crystal & symmetry & system & functional & N(E) within ~0.4 eV of E$_{F}$ [states/eV per atom] \\
\hline
AgCu6In & P-6m2 & neutral C interstitial, 24-atom cell & PBEsol & 0.278 \\
Sr$_{2}$Au$_{4}$ZnAl$_{3}$ & P-4m2 & silver at the gold position (site 2 of 3), 25% Ag & HSE06 & 0.426 \\
Ru$_{2}$PtCuAl$_{2}$ & P4/mmm & - & r²SCAN & 0.787 \\
Hf$_{5}$Ti$_{5}$Ge$_{6}$ & Amm2 & - & PBEsol & 0.600 \\